{"compound": "α-ThSi2-type calcium disilicide", "system": "hafnium dopant on a calcium site, 1 out of 10", "method": "r2SCAN+SOC", "remark": "doubtful: it includes the strain energy of another functional's geometry", "energy of substitution [eV]": 1.2}
{"compound": "YHOSe", "space_group": "No. 11", "method": "LDA", "calculated minimum direct band gap [eV]": 2.657}
{"compound": "InGeS3", "system": "neutral germanium antisite on the sulfur site (site 3 of 3) in a sheet, supercell size: 30 atoms", "method": "r2SCAN", "out-of-plane distance between the outermost atoms [angstrom]": 8.765, "greatest distance moved by any host atom [angstrom]": 0.614}
{"compound": "Ru5Hf4Y", "space_group": "No. 123", "method": "r2SCAN+SOC", "near-Fermi-level density of states (DOS, window half-width ≈ 0.2 eV) [states/eV per atom]": 0.213}
{"compound": "InAgAuCa", "space_group": "No. 216", "system": "neutral calcium vacancy, supercell size: 32 atoms", "method": "r2SCAN", "mean outward relaxation of the nearest neighbours around the defect [angstrom]": -0.554, "greatest distance moved by any host atom [angstrom]": 1.174}
{"compound": "In3Pt2La3", "space_group": "No. 189", "method": "rMS-RPBEl", "near-Fermi-level density of states (DOS, window half-width ≈ 0.4 eV) [states/eV per atom]": 0.622}
{"compound": "ZrHfSr2O6", "space_group": "No. 87", "method": "WC", "calculated electronic band gap [eV]": 3.8}
{"compound": "Ti3Te2Se2", "space_group": "Pm", "system": "Br substituting for Se (site 2 of 4), 12.5% Br", "method": "PBEsol", "near-Fermi-level density of states (DOS, window half-width ≈ 0.4 eV) [states/eV per atom]": 0.623}
{"compound": "Cd2Cu4SiGeSe4Te4", "space_group": "No. 1", "method": "PBEsol", "energy relative to the composition-weighted average of Cu2CdSiSe2Te2 and Cu2CdGeSe2Te2 in their C2 forms [meV atom⁻¹]": 0.861}
{"compound": "ScHfIrPd", "space_group": "F-43m", "system": "neutral Hf-on-Pd antisite, 32-atom cell, from the pure elements", "method": "r2SCAN+D3(BJ)", "formation enthalpy [eV]": 2.8}
{"compound": "CdCaI4", "space_group": "No. 12", "system": "freestanding sheet, 1-layer", "method": "TASK", "calculated electronic band gap [eV]": 3.7}
{"compound": "(001) MgCaBa3 surface", "space_group": "No. 63", "system": "t_film = 12.5 Å", "method": "HSEsol", "work function φ [eV]": 2.5}
{"compound": "AmSb", "space_group": "R-3m", "system": "Zr substituting for Am, 1 in 14", "method": "PBEsol", "cell parameter a [angstrom]": 4.349, "unit-cell edge length c [angstrom]": 10.83, "mean distance between the dopant and its 6 nearest neighbours [angstrom]": 2.963, "volume change per atom [%]": -1.778}
{"compound": "In2SnGeTe4", "space_group": "P2/m", "system": "neutral Ge-on-In antisite (site 2 of 2), 32-atom cell", "method": "HSE06", "near-Fermi-level density of states (DOS, window half-width ≈ 0.4 eV) [states/eV per atom]": 0.324}
{"compound": "(110) Ag2SiAs2 surface", "space_group": "No. 122", "system": "t_film = 14.4 Å", "method": "r2SCAN+D3(BJ)-ATM", "calculated electronic band gap [eV]": 1.0}
{"compound": "(11-20) Mo4C3 surface", "space_group": "No. 160", "system": "t_film = 7.5 Å", "method": "SevenNet-0 (machine-learned potential)", "surface energy σ [J/m²]": 2.3}
{"compound": "(100) AlCo2Ti2 surface", "space_group": "No. 127", "system": "t_film = 6.8 Å", "method": "PBEsol", "surface energy σ [J/m²]": 2.5}
{"compound": "TiIn2CaO6", "space_group": "No. 146", "system": "neutral titanium vacancy, supercell size: 40 atoms", "method": "r2SCAN", "mean outward relaxation of the nearest neighbours around the defect [angstrom]": 0.257, "greatest distance moved by any host atom [angstrom]": 0.330}
{"compound": "(100) Au2K2Cs surface", "space_group": "No. 36", "system": "t_film = 7.7 Å", "method": "r2SCAN+SOC", "remark": "doubtful: it includes the strain energy of another functional's geometry", "surface energy σ [J/m²]": 0.2}
{"compound": "La2RhGa", "space_group": "P21/m", "method": "r2SCAN", "formation energy [eV atom⁻¹]": -0.7}
{"compound": "Ca2Ir3RhP4", "space_group": "C222", "system": "Te substituting for P (site 1 of 3), 1 in 12", "method": "PBEsol", "near-Fermi-level density of states (DOS, window half-width ≈ 0.4 eV) [states/eV per atom]": 0.480}
{"compound": "(010) HgGeSe surface", "space_group": "No. 11", "system": "t_film = 5.9 Å", "method": "HSE06+BSE", "exciton binding energy (lowest direct state) [eV]": 0.493, "photon energy of the first optically allowed exciton resonance [eV]": 1.189}
{"compound": "Al2B3N5", "space_group": "Imm2", "system": "Ge substituting for B (site 2 of 2), 1 in 15", "method": "LDA", "remark": "doubtful: it includes the strain energy of another functional's geometry", "energy of substitution [eV]": 4.2}
{"compound": "SrO2 (strontium peroxide)", "system": "(100)-oriented slab, roughly 10 angstroms thick", "method": "PBEsol", "IP [eV]": 4.0}
{"compound": "WTi7Si5Ge3", "space_group": "Pm", "method": "r2SCAN-L", "near-Fermi-level density of states (DOS, window half-width ≈ 0.4 eV) [states/eV per atom]": 0.598}
{"compound": "Al3Sc4N7", "space_group": "No. 8", "system": "neutral scandium vacancy (site 1 of 4), supercell size: 42 atoms", "method": "LDA", "remark": "doubtful", "net spin magnetization integrated over the cell [Bohr magnetons]": 0.456, "highest spin moment of any atom [Bohr magnetons]": 0.059}
{"compound": "BaAl2Te4", "space_group": "P4/nbm", "system": "(101) surface, 13.1 Å film", "method": "WC", "remark": "doubtful: it includes the strain energy of another functional's geometry", "surface energy σ [J/m²]": 0.5}
{"compound": "ordered Sn0.0625Si0.9375", "space_group": "No. 25", "system": "boron dopant on a silicon site (site 2 of 11), 1 out of 30", "method": "r2SCAN", "cell parameter a [angstrom]": 3.829, "lattice constant b [angstrom]": 7.731, "unit-cell edge length c [angstrom]": 11.00, "mean distance between the dopant and its 4 nearest neighbours [angstrom]": 2.094, "volume change per atom [%]": -2.850}
{"compound": "RuNiCaGe2", "space_group": "No. 119", "system": "neutral nitrogen in an interstitial position, supercell size: 25 atoms", "method": "PBEsol", "near-Fermi-level density of states (DOS, window half-width ≈ 0.4 eV) [states/eV per atom]": 0.436}
{"compound": "Al2Ga4N5P", "space_group": "No. 8", "system": "neutral nitrogen vacancy (site 3 of 5), supercell size: 36 atoms", "method": "r2SCAN0", "calculated largest gap near EF [eV]": 1.570, "calculated energy of the lowest unoccupied state relative to the highest occupied state [eV]": 1.570, "net spin magnetization integrated over the cell [Bohr magnetons]": 0.994, "highest spin moment of any atom [Bohr magnetons]": 0.106}
{"compound": "AuAg7Ge2Sb", "space_group": "No. 8", "method": "r2SCAN", "cell volume per atom [Å^3/atom]": 18}
{"compound": "ordered Na0.75Li0.25S", "space_group": "No. 21", "method": "BLYP", "remark": "doubtful: it includes the strain energy of another functional's geometry", "energy relative to the composition-weighted average of LiS and NaS in their I4/mmm forms [meV atom⁻¹]": 17.21}